Computed values

Crystal	Space group	Case	Method	Remark	Result
TiSn7O16	Immm	O vacancy, site 8l at 0 0.19 0.12	HSE06	further charges may be stable	transition level (2+/0) above E_v 2.60 eV; transition level (2+/0) below E_c 0.79 eV
CdZnSe2	Cm	Se on Cd's site, site 2a at 0 0 0	r2SCAN+rVV10 with HSE06 band edges	-	double acceptor level (-/2-) above E_v 1.68 eV; double acceptor level (-/2-) below E_c 0.17 eV
diamond cubic silicon	Fd-3m	Cᵢ–Fᵢ pair	HSE06	-	acceptor level (0/-) above E_v 0.74 eV; acceptor level (0/-) below E_c 0.40 eV
rubidium silver sulfide Rb₂Ag₄S₃	C2/m	v_S, Wyckoff site 4i, x = 0.03, y = 0, z = 0.77	r2SCAN with HSE06 band edges	further charges may be stable	transition level (2+/0) above E_v 0.40 eV; transition level (2+/0) below E_c 0.53 eV
MgAs4	P41212	Si on As's site, site 8b at 0.07 0.68 0.8	r2SCAN with HSE06 band edges	-	donor level (+/0) above E_v 0.20 eV; donor level (+/0) below E_c 1.27 eV; acceptor level (0/-) above E_v 0.35 eV; acceptor level (0/-) below E_c 1.12 eV
Sr2CaO3	P-3m1	interstitial O	r2SCAN with HSE06 band edges	-	donor level (+/0) above E_v 0.56 eV; donor level (+/0) below E_c 4.31 eV; transition level (0/2-) above E_v 3.04 eV; transition level (0/2-) below E_c 1.83 eV
c-indium sesquioxide	-	H_O	HSE06	further charges may be stable	donor level (+/0) above E_v 2.57 eV; donor level (+/0) below E_c 0.03 eV
w-aluminum nitride	-	Li_Al–S_N pair	PBE0	-	double donor level (2+/+) above E_v 0.79 eV; donor level (+/0) above E_v 1.20 eV; acceptor level (0/-) above E_v 1.69 eV
Ca₄GeN₄	P2₁/c	Ge_N, reduced coordinates (0.4, 0.52, 0.61), position 4e	HSE06	further charges may be stable	acceptor level (0/-) above E_v 1.78 eV; acceptor level (0/-) below E_c 0.68 eV
Ba2Bi2O7	Imma	Ba vacancy, site 4c at 0.25 0.25 0.25	r2SCAN with HSE06 band edges	-	double donor level (2+/+) above E_v 1.16 eV; double donor level (2+/+) below E_c 0.28 eV
calcium bismuth oxide Ca₄Bi₂O	I4/mmm	Te_Bi	HSE06	-	donor level (+/0) above E_v 1.43 eV; donor level (+/0) below E_c 0.00 eV
magnesium chloride diammoniate	C2/m	Pr_Mg	r2SCAN+rVV10 with HSE06 band edges	The perfect crystal gains by a distortion that a defect or a carrier set off in another calculation, so it is probably unstable at 0 K, and these numbers are for the undistorted form; 4f levels left out	donor level (+/0) above E_v 5.08 eV; donor level (+/0) below E_c 1.29 eV